With r²SCAN, we obtain for BiCdBaK$_2$Sb (space group I2$_1$2$_1$2$_1$) a lowest optical phonon at the zone centre (negative if imaginary) of 20.67 cm⁻¹.
Calculations on TlLiSSe (space group I2$_1$2$_1$2$_1$) with MACE-MPA-0 (machine-learned potential) yield a lowest optical phonon at the zone centre (negative if imaginary) of 45.67 cm⁻¹.